First-principles data

Q: What does PET-OMAD-S (machine-learned potential) give for Hf3IrAu2Al3 (space group P-62m)?
A: The lowest Γ-point phonon frequency excluding acoustic modes (imaginary reported as negative) is 95.26 cm-1.

Q: What does GGA-PBEsol give for a neutral Ga vacancy (site 1 of 2) in InGa2Al4P7 (space group Imm2) (28-atom cell)?
A: The calculated width of the largest electronic gap close to E$_F$ is 0.490 eV and the calculated energy separation between the highest filled and lowest empty states is 0.000 eV.